Calculated properties

Q: What does DFT-LDA give for HfZrTiTe5S (space group P1) (remark: doubtful: it includes the strain energy of another functional's geometry)?
A: The energy of mixing from HfZrTiS6 and HfZrTiTe6 in the P312 structure is 11.74 meV/atom.

Task: estimate the DFT-LDA result for HfZrTiTeS5 (space group P1, triclinic) (remark: doubtful: it includes the strain energy of another functional's geometry).
Answer: energy of mixing from HfZrTiS6 and HfZrTiTe6 in the P312 structure 11.89 meV/atom